Calculated properties

Compound; Space group; Theory; Result; observed
ThVO4; P4/nmm; r2SCAN+U; "mass density 7.20 g cm⁻³; E_hull (compound itself excluded from the hull) 146 meV per atom"; -
NaPF6; Cmc21; r2SCAN; "mass density 2.84 g cm⁻³; E_hull (compound itself excluded from the hull) 21 meV per atom; E_coh per atom 4.16 eV atom⁻¹"; NaPF6 (Fm-3m): density = 2.369 g/cm³ (298 K)
orthorhombic CoICl; I2₁2₁2₁, no. 24; r2SCAN; heat of formation -0.64 eV atom⁻¹; -
orthorhombic ZnSnN₂; Pna2₁, no. 33; r2SCAN; heat of formation -0.08 eV atom⁻¹; -